Simulation summary

With PBEsol on HSE06 geometries, we obtain for a complex of an In dopant on a Ga site and a Ga monovacancy in hexagonal gallium nitride (charge -1, spin 1, about Cs symmetry, nucleus: Ga with 4 N at 1.85 to 1.98 Å, 3.3 Å from the atom with the most spin, mean of 2 alike) (remark: the isotropic part lacks core polarization) a Fermi contact term for ⁶⁹Ga of -11.9 MHz and a b(⁶⁹Ga) (axial hf term, A∥ = a + 2b) of 0.69 MHz.